Simulation summary

Compound, Case, Functional, Remark, Result
amorphous SiO2 with a surface OH density of 4.1 nm⁻², "surface O atom (bonded to H and Si, and to Al of the adsorbate; donating an H bond to O; 1.3 Å below the adsorbate-free surface's top heavy atom) beside intact adsorbed AlEt3, surface coverage 0.69 nm⁻²", r²SCAN+rVV10, "one small patch, and a learned potential made the glass; the surface is metastable, as it has a lower form; at best metastable, as a reacted form is lower", interatomic distance between bonded O and H atoms 0.97 Å; interatomic distance between bonded O and Si atoms 1.66 Å; length of the O-Al bond to the adsorbed species 2.01 Å; H···A contact length of the donated hydrogen bond (A = O) 2.17 Å
aminated (001)-oriented monoclinic HfO2 with surface densities of 3.8 nm⁻² for bridging NH2 and 3.8 nm⁻² for bridging OH, "O atom (bonded to H and C; donating an H bond to O) of intact adsorbed acetic acid, surface coverage 0.95 nm⁻²", r²SCAN+rVV10, "the surface is metastable, as it has a lower form; at best metastable, as a reacted form is lower; a bond of the surface opens", "interatomic distance between bonded O and H atoms 0.98 Å; interatomic distance between bonded O and C atoms 1.40 Å; H···A contact length of the donated hydrogen bond (A = O) 2.07 Å; height along the surface normal, measured from the adsorbate-free slab's topmost heavy atom 1.6 Å"
OH-terminated bixbyite In2O3(111) with a bridging OH density of 3.4 nm⁻², surface O atom (bonded to H and 2 In; level with the surface's top heavy atom; one of 3 alike), r²SCAN+rVV10, -, interatomic distance between bonded O and H atoms 0.96 Å; shortest O-In bond distance 2.24 Å; largest bonded O–In distance 2.29 Å
clean α-Al2O3(0001), "surface O atom (bonded to H and 3 Al; 0.1 Å below the adsorbate-free surface's top heavy atom) beside reacted HI (split into I (on Al) and H (on O)), surface coverage 0.73 nm⁻²", r²SCAN+rVV10, other products may be lower, interatomic distance between bonded O and H atoms 0.97 Å; shortest O-Al bond distance 1.87 Å; largest bonded O–Al distance 2.09 Å
amorphous InGaZnO4 with 6.9 OH per nm², "surface O atom (bonded to H and Ga, and to Al of the adsorbate; donating an H bond to O; 0.1 Å above the adsorbate-free surface's top heavy atom) beside intact adsorbed AlMe3, coverage 0.86 per nm²", r²SCAN+rVV10, "one small patch, and a learned potential made the glass; the surface is metastable, as it has a lower form; at best metastable, as a reacted form is lower", interatomic distance between bonded O and H atoms 0.99 Å; interatomic distance between bonded O and Ga atoms 1.83 Å; length of the O-Al bond to the adsorbed species 1.89 Å; H···A contact length of the donated hydrogen bond (A = O) 1.77 Å
"hydroxyl-terminated monoclinic ZrO2 (-111) (terminal OH: 2.3 nm⁻², bridging OH: 2.3 nm⁻², H2O: 2.3 nm⁻²)", surface O atom (bonded to H and 2 Zr; donating an H bond to O; 1.0 Å below the surface's top heavy atom; one of 3 alike), r²SCAN+rVV10, -, interatomic distance between bonded O and H atoms 0.97 Å; shortest O-Zr bond distance 2.18 Å; largest bonded O–Zr distance 2.23 Å; H···A contact length of the donated hydrogen bond (A = O) 2.14 Å
"H/Si(100)-(2×1) (1 ML, one H per dimer atom)", "O atom (in C5H9O2; bonded to H and C; donating an H bond to O) of reacted acetylacetone (enol) (turned into C5H9O2 (with H from the slab, on Si)), surface coverage 0.85 nm⁻²", r²SCAN+rVV10, other products may be lower, "interatomic distance between bonded O and H atoms 0.97 Å; interatomic distance between bonded O and C atoms 1.36 Å; H···A contact length of the donated hydrogen bond (A = O) 1.82 Å; height along the surface normal, measured from the adsorbate-free slab's topmost heavy atom 3.5 Å"
"CoSi2(111) (bare, Si-Co-Si termination)", "O atom (in OH; bonded to H, and to Si and Co of the surface; donating an H bond to O) of reacted H2O2 (split into OH (on Si) and OH (on Co and Si)), surface coverage 0.91 nm⁻²", r²SCAN+rVV10, other products may be lower, "interatomic distance between bonded O and H atoms 0.97 Å; O–Si bond length to the surface 1.70 Å; O–Co bond length to the surface 2.11 Å; H···A contact length of the donated hydrogen bond (A = O) 2.00 Å; height along the surface normal, measured from the adsorbate-free slab's topmost heavy atom 1.2 Å"
amorphous Ta2O5 with 4.7 OH per nm², "O atom (in Cl2HHfO; bonded to H and Hf; accepting an H bond from O) of the adsorbed product of the step O-HfCl3* + H2O → O-HfCl2(OH)* + HCl (earlier: HfCl4 binds at O-H and loses Cl as HCl), coverage 0.79 per nm²", r²SCAN+rVV10, "one small patch, and a learned potential made the glass; the surface is metastable, as it has a lower form; the product may have lower forms", "interatomic distance between bonded O and H atoms 0.96 Å; interatomic distance between bonded O and Hf atoms 2.00 Å; H-bond distance as acceptor, measured to the H on the donor O 1.54 Å; height along the surface normal, measured from the adsorbate-free slab's topmost heavy atom 0.0 Å"
"TiN(111), with a full layer of O in the places of the next N, and H on one O in three", "surface O atom (bonded to 2 H; accepting an H bond from O, donating 2 H bonds to O; 2.1 Å above the adsorbate-free surface's top heavy atom) beside reacted OH (split into O (on Ti) and H2O (with OH from the slab, with no bond to the surface)), coverage 1.08 per nm²", r²SCAN+rVV10, an idealized termination; other products may be lower, "interatomic distance between bonded O and H atoms 0.97 Å; shortest H···acceptor distance for H-bonds donated to O 2.13 Å; H-bond distance as acceptor, measured to the H on the donor O 1.67 Å"
zinc-blende Si0.5Ge0.5, "H(i)-O(i), an ordered alloy, charge +1, C1 symmetry", PBEsol at r²SCAN's lattice, further local modes may be missing, length of the O–H bond at the defect center in a supercell of 64 lattice sites with single-k-point sampling 1.000 Å
bare Ir(111), "O atom (bonded to H and C, and to Ir of the surface; donating an H bond to O) of intact adsorbed hexafluoroacetylacetone (enol), coverage 0.98 per nm²", r²SCAN+rVV10, -, "interatomic distance between bonded O and H atoms 1.00 Å; interatomic distance between bonded O and C atoms 1.40 Å; O–Ir bond length to the surface 2.43 Å; H···A contact length of the donated hydrogen bond (A = O) 1.66 Å; height along the surface normal, measured from the adsorbate-free slab's topmost heavy atom 2.3 Å"
pristine RuAl(110), "O atom (bonded to H and C, and to Al of the surface; donating an H bond to O) of intact adsorbed acetylacetone (enol), surface coverage 1.00 nm⁻²", r²SCAN+rVV10, -, "interatomic distance between bonded O and H atoms 1.01 Å; interatomic distance between bonded O and C atoms 1.45 Å; O–Al bond length to the surface 2.03 Å; H···A contact length of the donated hydrogen bond (A = O) 1.62 Å; height along the surface normal, measured from the adsorbate-free slab's topmost heavy atom 2.1 Å"
"4H-SiC(0001), with one H on each top Si atom", "O atom (in H3O4Ru; bonded to H and Ru, and to Si of the surface; O-Ru 2.25 Å, O-surface Si 1.70 Å) of reacted RuO4 (split into ORu (on C and Si) and 3 × OH (with H from the slab, on Si)), coverage 1.02 per nm²", r²SCAN+rVV10, other products may be lower, "interatomic distance between bonded O and H atoms 0.96 Å; height along the surface normal, measured from the adsorbate-free slab's topmost heavy atom 1.6 Å"
gaseous butylphosphonic acid (BuPO3H2), "O atom (bonded to H and P; one of 2 alike), isolated-molecule calculation", r²SCAN+rVV10, -, interatomic distance between bonded O and H atoms 0.96 Å; interatomic distance between bonded O and P atoms 1.60 Å
hydroxylated anatase TiO2(001) at a terminal OH coverage of 4.7 nm⁻², "surface O atom (bonded to H and 2 Ti, and to Mo of the adsorbate; 1.3 Å below the adsorbate-free surface's top heavy atom) beside the adsorbed product of the step O-H* + MoO2Cl2 → O-MoO2Cl* + HCl, surface coverage 0.78 nm⁻²", r²SCAN+rVV10, the real surface's full reconstruction is left out; the product may have lower forms, interatomic distance between bonded O and H atoms 0.97 Å; shortest O-Ti bond distance 2.24 Å; largest bonded O–Ti distance 2.26 Å; length of the O-Mo bond to the adsorbed species 2.22 Å
"hydroxylated β-Ga2O3(010), with 5.8 terminal OH and 5.8 bridging OH per nm²", "surface O atom (bonded to H and Ga, and to Hf of the adsorbate; 0.3 Å below the adsorbate-free surface's top heavy atom) beside the adsorbed product of the step O-H* + Hf(NMe2)4 → O-Hf(NMe2)3* + HNMe2, coverage 0.73 per nm²", r²SCAN+rVV10, the product may have lower forms, interatomic distance between bonded O and H atoms 0.96 Å; interatomic distance between bonded O and Ga atoms 1.87 Å; length of the O-Hf bond to the adsorbed species 2.14 Å
gaseous ethylene glycol, "O atom (bonded to H and C; O-C 1.42 Å), isolated-molecule calculation", r²SCAN+rVV10, -, interatomic distance between bonded O and H atoms 0.96 Å